1. otherwise clean Si(001)-2×1, band of the Si-H stretch of SiH bonded to three Si (one mode per cell) at the reacting site before the step Br* + H* → HBr(g) (at the two atoms of one dimer (Si-Br and Si-H)), 2.4 nm² cell: PBEsol (remark: not checked against measurements; rough, from few k-points) IR intensity per cell summed over both in-plane directions 16 km/mol
2. hydroxylated m-HfO₂(1̄11) surface (OH coverage: 2.3 nm⁻² terminal, 2.3 nm⁻² bridging), band of the symmetric Ru-C stretch of CH bonded to two C and Ru (one mode per cell) at the reacting site after the step O-H* + RuCp2 → O-Ru(C5H5)* + CpH, simulation cell of 1.3 nm²: r2SCAN+rVV10 (remark: not checked against measurements; the product may have lower forms) infrared intensity per cell for polarization perpendicular to the surface 6.0 km/mol
3. α-cristobalite SiO2(101) with 4.9 single silanols per nm², band of the Ge-O stretch of OH bonded to Ge (mixed with the Ge-O stretch of O bonded to Ge and Hf; the higher in wavenumber of 2 such; one mode per cell) at the reacting site after the step Ge-O-H* + Hf(NMe2)4 → Ge-O-Hf(NMe2)3* + HNMe2 (earlier: GeCl4 binds at O-H and loses Cl as HCl, then H2O replaces the grafted group's Cl with OH, releasing HCl (three times)), 1.6 nm² cell: rev-vdW-DF2 (remark: not checked against measurements; the product may have lower forms) infrared intensity per cell for polarization perpendicular to the surface 30 km/mol
4. amorphous InGaZnO₄ with 6.9 OH/nm², band of the Si-O stretch of O bonded to Ga and Si (mixed with the Ga-O stretch of O bonded to Ga and Si; 2 modes per cell) at the reacting site after the step O-H* + O-SiMe2(NMe2)* → (O)2SiMe2* + HNMe2 (earlier: SiMe2(NMe2)2 binds at O-H and loses NMe2 as HNMe2), simulation cell of 1.2 nm²: rev-vdW-DF2 (remark: not checked against measurements; one small patch, and a learned potential made the glass; the product may have lower forms) infrared intensity per cell for polarization perpendicular to the surface 140 km/mol
5. p(2×2) asymmetric-dimer phase of bare Ge(100), band of the Mo-Cl stretch of Cl bonded to Mo (one mode per cell) at the reacting site after the step MoO2Cl2 → MoO2Cl* + Cl*, simulation cell of 1.3 nm²: r2SCAN+rVV10 (remark: not checked against measurements; the product may have lower forms) infrared intensity per cell for polarization perpendicular to the surface 44 km/mol
6. bare Mo(110), band of the scissor of CH2 bonded to C and two Mo (one mode per cell) at the reacting site after the step Et* → CH2=CH2* + H* (earlier: Et is adsorbed alone), 1.1 nm² cell: r2SCAN+rVV10 (remark: not checked against measurements; the product may have lower forms) infrared intensity per cell for polarization perpendicular to the surface 2.1 km/mol
7. hydroxylated α-Al2O3(0001), with 15.3 bridging OH per nm², band of the O-H stretch of hydrogen-bonded OH bonded to two Al (the higher in wavenumber of 2 such; one mode per cell) at the reacting site before the step O-H* + O-Hf(OH)3* → (O)2Hf(OH)2* + H2O (earlier: HfCl4 binds at O-H and loses Cl as HCl, then H2O replaces the grafted group's Cl with OH, releasing HCl (three times)), 1.4 nm² cell: PBEsol (remark: not checked against measurements; rough, from few k-points) IR intensity per cell summed over both in-plane directions 180 km/mol
8. β-Si3N4(0001) with 6.0 NH2 and 6.0 NH per nm², band of the rock of NH2 bonded to Si (mixed with the antisymmetric Si-N stretch of NH bonded to two Si; the 3rd highest in wavenumber of 3 such; one mode per cell) at the reacting site before the step N-H* + N-Hf(NH2)3* → (N)2Hf(NH2)2* + NH3 (earlier: HfCl4 binds at N-H and loses Cl as HCl, then NH3 replaces the grafted group's Cl with NH2, releasing HCl (three times)), 1.5 nm² cell: PBEsol (remark: not checked against measurements; less sure, as it couples to atoms that were held) infrared intensity per cell for polarization perpendicular to the surface 9.6 km/mol
9. Ru(0001) with a (2×2) O adlayer at quarter-monolayer coverage in hcp hollows, band of the bend of CH bonded to two C and Pt (mixed with the C-C stretch of CH bonded to two C and Pt; antisymmetric deformation of CH3 bonded to Pt; the highest in wavenumber of 5 such; one mode per cell) at the reacting site after the step Pt(MeCp)Me3 → C9H15Pt* + H* (Pt(MeCp)Me3 dissociates at a C-H bond of the ring's methyl), simulation cell of 1.0 nm²: r2SCAN+rVV10 (remark: not checked against measurements; the product may have lower forms) infrared intensity per cell for polarization perpendicular to the surface 6.4 km/mol
10. bare Al(111), band of the umbrella of CH3 bonded to N (2 modes per cell) at the reacting site after the step SiMe3* → SiMe2* + Me* (earlier: SiMe3(NMe2) dissociates at its bond to NMe2), 1.1 nm² cell: rev-vdW-DF2 (remark: not checked against measurements; the product may have lower forms) infrared intensity per cell for polarization perpendicular to the surface 0.2 km/mol